First-principles data

HSE06 ΔSCF on r2SCAN+rVV10 geometries gives a surface Al atom (bonded to 4 O, and to O of the adsorbate; 1.6 Å below the adsorbate-free surface's top heavy atom) beside intact adsorbed Hf(OMe)4 on amorphous Al2O3 with 7.2 OH per nm² (coverage 0.90 per nm²) (remark: its lab check passed, but had no case like this; one small patch, and a learned potential made the glass; the surface is metastable, as it has a lower form; partly dissociated, with a bond stretched by over 18%; its calibration, in a metal, may not carry over; a bond of the surface opens) an Al 2p3/2 core-electron binding energy (CEBE) from the adsorbate-free substrate's vacuum level on a scale anchored to one measured line of 79.58 eV.
HSE06 on r2SCAN geometries gives an O atom (bonded to 3 In at 2.05 to 2.15 Å) in amorphous oxide with a metal composition of In:Ga:Zn = 4:1:1 (defect-free quenched configuration #4) (remark: such values missed their lab check; a learned potential made the glass; the sign means little, as η is near 1) a ¹⁷O quadrupolar coupling constant C_Q of 5.79 MHz.
PBEsol on rescaled r2SCAN geometries predicts that a freestanding 0.81 nm (110) film of NiAl (No. 221) (d = 4 ML, current parallel to [1-10], T = 300 K) (remark: not checked against measurements) has a ballistic conductance per unit width at E − EF = -0.2 eV of 9.15 G₀/nm, a ballistic conductance per unit width at E − EF = -0.1 eV of 10.4 G₀/nm, a ballistic conductance per unit width at E − EF = +0.1 eV of 11.9 G₀/nm and a ballistic conductance per unit width at E − EF = +0.2 eV of 12.2 G₀/nm.
harmonic transition-state theory on rev-vdW-DF2 gives splitting of adsorbed CN into adsorbed carbon and adsorbed N on Al-terminated Al3Ta(110) (remark: this method missed its lab check on barriers) a log10 k_fwd (s⁻¹) at 200 °C of -1.9, a log10 k_fwd (s⁻¹) at 300 °C of 0.7, a log10 k_fwd (s⁻¹) at 400 °C of 2.5 and a log10 of the reverse rate constant in s⁻¹ at 300 °C, per site at unit coverages of 3.3.
HSE06 on r2SCAN geometries predicts that an O atom (of a hydroxyl; neighbours Zn at 2.11 Å (which has 3 O), In at 2.16 Å (5 O), Ga at 2.28 Å (5 O); H at 0.965 Å; 0.97 Å from the defect) at interstitial H (charge -1; as a hydroxyl; nearest metals Zn at 2.6 Å, In at 2.7 Å, Ga at 2.7 Å, Zn at 2.8 Å and Ga at 2.9 Å) in low-density amorphous InGaZnO4 (4.75 g/cm³) (remark: such values missed their lab check; a learned potential made the glass; metals trap two of the electrons, and in HSE06 such forms are almost never as stable as charge +1; includes a lasting rearrangement of the glass) has a ¹⁷O quadrupolar coupling constant C_Q of -6.71 MHz and an asymmetry parameter η of the electric field gradient tensor of 0.68.
ωB97M-V//ωB97X-D3(BJ) predicts that the gas-phase reaction SnCl3Br⁻ → SnCl2Br⁻ + Cl (remark: not checked against measurements) has a 0 K dissociation energy of 1.98 eV.
LAK on r2SCAN geometries gives an In atom (bonded to 6 O; 2.57 Å from the defect) at interstitial H (charge -1; as a hydroxyl; nearest metals Zn at 2.4 Å, In at 2.5 Å, In at 2.5 Å, In at 2.6 Å and In at 2.9 Å) in amorphous In-Ga-Zn oxide (In:Ga:Zn = 2:3:1) (remark: such values missed their lab check, which had only other elements; a learned potential made the glass; metals trap two of the electrons, and in HSE06 such forms are almost never as stable as charge +1; includes a lasting rearrangement of the glass) a QCC C_Q for In-115 of -292 MHz.
r2SCAN with semicore states gives an O atom (bonded to 1 In and 2 Ga at 1.84 to 2.30 Å) in amorphous InGaO_x (In/Ga = 1/5) (defect-free quenched configuration #1) (remark: such values missed their lab check; a learned potential made the glass) a ¹⁷O quadrupolar coupling constant C_Q of 4.42 MHz.
r2SCAN ΔSCF on r2SCAN+rVV10 geometries gives a surface O atom (bonded to H and Si, and to Ga of the adsorbate; donating an H bond to O; 0.1 Å below the adsorbate-free surface's top heavy atom) beside the adsorbed product of the step O-H* + GaMe3 → O-GaMe2* + CH4 on α-cristobalite SiO2(101) surface with 4.9 single silanol groups per nm² (at a coverage of 0.61/nm²) (remark: its lab check passed, but had no case like this; the product may have lower forms) an O 1s core-electron binding energy (CEBE) from the adsorbate-free substrate's vacuum level on a scale anchored to one measured line of 539.15 eV, an O 1s relative binding energy (substrate line set to zero) of 1.18 eV, an O 1s core-level shift excluding final-state screening, relative to the same line of the substrate of 1.02 eV and a relaxation contribution to the O 1s chemical shift with respect to the substrate peak of 0.16 eV.
LDA on r2SCAN+rVV10 geometries gives a free-standing (-111) film of 6 cation layers cut from monoclinic (P21/c) HfO2 (bare, doped with 1 Mg for Hf and 1 O vacancy per 44 Å² cell, dopants in the middle layers) (remark: not checked against measurements) a solution energy (taking up rock-salt MgO and giving off monoclinic HfO2) of 2.163 eV per Mg and a magnitude of the dopant-induced change in the vacuum potential step across the slab of 0.18 eV.
HSE predicts that an interstitial titanium atom in cubic GaP has a shortest Ti–Ga separation, defect charge +2 of 2.57 Å, a shortest Ti–Ga separation, defect charge +1 of 2.54 Å and a shortest Ti–Ga separation, defect charge 0 of 2.46 Å.
r2SCAN on HSE06 geometries gives the chlorine-vacancy pair (Cl(C)–V(Si)) in 4H-SiC (4H polytype, charge +2, spin 3/2, on the hexagonal site of Si and the quasi-cubic site of C, about Cs symmetry, nucleus: Si with 4 C at 1.85 to 1.89 Å, 1.85 Å from the atom with the most spin, mean of 2 alike) (remark: a state with opposed spins is lower; the ground state is unsure) a net spin within the atom's Voronoi cell of 0.006 electrons.
ωB97M-V//ωB97X-D3(BJ) predicts that the FeO + Cl channel of gas-phase FeOCl dissociation (remark: not checked against measurements; the double hybrid and the other functionals disagree; a ground state's spin is unsure) has a bond cleavage energy at 0 K of 3.95 eV.
GGA-PBEsol gives lutetium-doped wurtzite Al0.67Sc0.33N (2.08% of cation sites) (zero stress, single Al31Sc16LuN48 SQS, homogeneous polarization switching via the nonpolar h-BN-like phase) (remark: not checked against measurements) a ferroelectric switching energy barrier of 52.5 meV per formula unit, an energy offset of the reversed-polarization state from the starting state, without dopant migration of 2.8 meV per formula unit and a ½ΔP on switching, c-axis component of 106.6 μC cm⁻².
B2GP-PLYP-D3(BJ)//ωB97X-D3(BJ) gives the gas-phase dissociative electron attachment e⁻ + i-C3F7CN → i-C3F7⁻ + CN (parent molecule: heptafluoroisobutyronitrile) (remark: not checked against measurements) a thermochemical threshold at 0 K of 2.30 eV.
r²SCAN predicts that N on O's site in amorphous In-Ga oxide (In:Ga = 3:1) (charge -1, as a nitride ion, with N bonded to Ga at 1.91 Å, In at 2.14 Å, In at 2.17 Å, In at 2.21 Å) (remark: a learned potential made the glass) has a harmonic wavenumber of the highest localised defect vibration (host immobilised) of 634 cm-1 and a Bader charge q_Bader of that N of -1.52 e.